Simulation summary

When an In vacancy defect in bixbyite In2O3 (Ia-3) (charge +2, spin 3/2, on the In site with 6 O at a mean 2.19 Å, about C2 symmetry, nucleus: In with 6 O at 2.10 to 2.27 Å, 2.27 Å from the atom with the most spin, mean of 2 alike) is calculated with DFT-HSE06 (remark: a lower, rearranged state exists; the state is in doubt; the ground state is unsure; the isotropic part lacks core polarization), the principal ¹¹⁵In hyperfine value (smallest in size) is -29.4 MHz, the principal ¹¹⁵In hyperfine value (middle in size) is -29.7 MHz and the principal ¹¹⁵In hyperfine value (largest in size) is -30.8 MHz.